- LaRhPd2Ga4 (space group R-3m): r2SCAN bare intraband plasma frequency ħω_p 4.40 eV, minimum unscreened plasma energy over polarizations 2.69 eV, energy of the lowest-lying plasmon 13.96 eV, LSPR quality factor −ε′/ε″ (λ = 633 nm) 0.09, solar absorptance of an opaque sample 42 %, T_vis of a 10 nm film 31 %
- C32H28N10O4S2 (space group P-1): r2SCAN+rVV10 average QTAIM charge of C 0.24 e, average QTAIM charge of H 0.17 e, average QTAIM charge of O -1.38 e, average QTAIM charge of N -1.33 e, average QTAIM charge of S 3.15 e
- CaLaNi2Pt6B2 (space group Cmmm): r2SCAN absolute local spin moment on Ni including SOC 0.64 μB
- LiSr2OsO6 (space group Fm-3m): r2SCAN N(EF) with SOC 0.33 per eV per atom
- Sc4CuIn3 (space group P4/mmm): r2SCAN electron occupation of the 3d subshell per scandium atom 1.9, EF-referenced center of mass of the occupied Sc 3d partial DOS -1.69 eV, electron occupation of the 3d subshell per copper atom 9.7, EF-referenced center of mass of the occupied Cu 3d partial DOS -3.45 eV, electron occupation of the 5s subshell per indium atom 1.2, EF-referenced center of mass of the occupied In 5s partial DOS -5.97 eV
- TiNbMo6 (space group Amm2): r2SCAN atomic volume 15.9 Å3/atom
- Sr2Bi2O2S3 (space group C2/m): r2SCAN bulk modulus 49 GPa
- TmRu4B4 (space group I4_1/acd): r2SCAN B quadrupolar coupling constant CQ (absolute value) 0.426 MHz, highest B NQR frequency 0.237 MHz
- Cd2PCl2 (space group P2_1/c): r2SCAN hole effective mass along [001] 0.37 mₑ, hole effective mass along the b axis 0.41 mₑ, hole effective mass perpendicular to the bc plane 23 mₑ
- LaSe2 (space group I4/mmm): r2SCAN+rVV10 plasma energy 4.73 eV, Fermi-surface rms average of vF 12.1 ×10⁵ m/s, ρ·λ 26.6 ×10⁻¹⁶ Ω m², smallest intraband plasma frequency 0.14 eV, largest principal plasma frequency 5.79 eV, resistivity scaling figure of merit ρλ for the best axis 17.7 ×10⁻¹⁶ Ω m²
- La2ZrIr4Ga3 (space group P-4m2): r2SCAN CIE L* 75, CIELAB a* (+ red, − green) 1, CIELAB b* -1, chroma (C*ab) 1
- V5Se4 (space group C2/m): r2SCAN logarithmic volume derivative of the magnetic moment 0.95, bulk modulus −V(∂P/∂V) 60.1 GPa
- RbPaOS2 (space group P21/m): r2SCAN+rVV10 shortest Pa–O bond length 1.86 Å, shortest Pa–S bond length 2.69 Å, shortest Rb–O bond length 2.80 Å
- LiMnUSe4 (space group Imma): r2SCAN+rVV10 electronic density of states at the Fermi level N(EF) 0.29 per eV per atom
- LaPd3Ge2 (space group P6_3/mmc): r2SCAN electronic density of states at the Fermi level N(EF) 0.43 per eV per atom
- Sr2Zn5Si3 (space group P4mm): r2SCAN Sr-4d N(EF) per eV per Sr atom 0.32, Zn-3d N(EF) per eV per Zn atom 0.011, Si-3p N(EF) per eV per Si atom 0.34